{"formula": "alpha-cristobalite SiO₂ (101) surface carrying 4.9 × 10¹⁴ single silanols/cm²", "case": "gain peak (mostly the symmetric C-H stretch of CH3 bonded to O) in the infrared difference spectrum (after less before, reacting groups only, field normal to the surface, 20 cm-1 line width) of the step Hf-O-H* + Ti(OMe)4 → Hf-O-Ti(OMe)3* + MeOH (earlier: HfCl4 binds at O-H and loses Cl as HCl, then H2O replaces the grafted group's Cl with OH, releasing HCl (three times)), cell covering 1.6 square nanometres", "xc": "r2SCAN+rVV10", "remark": "not checked against measurements; the product may have lower forms", "infrared intensity gained (per cell, as that of one line of the same height) [km/mol]": 41}
{"formula": "Si(001)-2×1 with all other surface sites capped by H", "case": "gain peak (mostly the Ge-H stretch of GeH bonded to Ge and Si) in the infrared difference spectrum (after less before, reacting groups only, field normal to the surface, 20 cm-1 line width) of the step GeH3* → GeH* + H2(g) (at the two atoms of one dimer (Ge-GeH3 and Ge-H)), cell covering 2.4 square nanometres", "xc": "r2SCAN+rVV10", "remark": "not checked against measurements; the product may have lower forms", "infrared intensity gained (per cell, as that of one line of the same height) [km/mol]": 14}
{"formula": "bare germanium (001) surface with a 2×1 reconstruction", "case": "gain peak (mostly the antisymmetric deformation of CH3 bonded to Si) in the infrared difference spectrum (after less before, reacting groups only, field normal to the surface, 20 cm-1 line width) of the step SiH3CH3(g) → SiH2CH3* + H* (at the two atoms of one dimer (bare Ge and bare Ge)), cell covering 2.6 square nanometres", "xc": "r2SCAN+rVV10", "remark": "not checked against measurements; the product may have lower forms", "infrared intensity gained (per cell, as that of one line of the same height) [km/mol]": 4.1}
{"formula": "bare monoclinic ZrO₂ (-111) slab", "case": "gain peak (mostly the rock of CH3 bonded to N; the 2nd highest in wavenumber of 3 such) in the infrared difference spectrum (after less before, reacting groups only, field normal to the surface, 20 cm-1 line width) of the step SiMe3(NMe2) → SiMe3* + NMe2*, cell covering 1.3 square nanometres", "xc": "r2SCAN+rVV10", "remark": "not checked against measurements; the product may have lower forms", "infrared intensity gained (per cell, as that of one line of the same height) [km/mol]": 4.1}
{"formula": "hydroxylated α-Al2O3(0001), with 15.3 bridging OH per nm²", "case": "gain peak (mostly the symmetric C-H stretch of CH3 bonded to O) in the infrared difference spectrum (after less before, reacting groups only, field normal to the surface, 20 cm-1 line width) of the step O-H* + SiPh(OMe)3 → O-SiPh(OMe)2* + MeOH, 1.4 nm² cell", "xc": "r2SCAN+rVV10", "remark": "not checked against measurements; the product may have lower forms", "infrared intensity gained (per cell, as that of one line of the same height) [km/mol]": 37}